Hg3Al2Sn6I16Cl8 [P-1, triclinic] / HSE06+D3 / magnetic moment per atom 0.00 μ_B/atom
PdBe [Pnma, orthorhombic] / r2SCAN / magnetic moment per atom 0.00 μ_B/atom
Hf4Co7Si4 [P-43m, cubic] / r2SCAN / magnetic moment per atom 0.38 μ_B/atom
CdNiIn6V8O32 [P2/m, monoclinic] / r²SCAN+U / magnetic moment per atom 0.00 μ_B/atom